First-principles data

HSE06 hybrid DFT run on AgCo2GaF8 in C2/m finished: calculated E_g = 3.5 eV
HSE06 hybrid DFT run on C12H34B12N4 in P-1 finished: calculated E_g = 5.8 eV
HSE06 hybrid DFT run on ZnCr2F12 in P-1 finished: calculated E_g = 2.8 eV
HSE06 hybrid DFT run on SrCu2GeS4 in I-42m finished: calculated E_g = 2.0 eV; vs measured: SrCu2GeS4 (trigonal): band gap 2.8 eV